Computed values

## substrate-free ZrO2 film with a thickness of 8 cation layers, cut parallel to the (011) plane of the polar Pca21 crystal, polar axis along c, 3 NH3 adsorbed on each surface per 38 Å² cell
r2SCAN+rVV10 results
remark: not checked against measurements; it may have no barrier to the lower form; only metastable
mid-film polar off-centering as a proportion of bulk, measured along the bulk off-centering direction: 65 %
magnitude of the lateral cation–anion polar displacement at the film's mid-thickness: 0.201 Å
u_cation − u_anion at the slab center, projected on the normal pointing to the positive face: 0.066 Å